* YPt2Al [P63/mmc]: PET-MAD-S 1.6 (machine-learned potential) min. optical phonon freq. at Γ (imag. as negative) 62.87 cm-1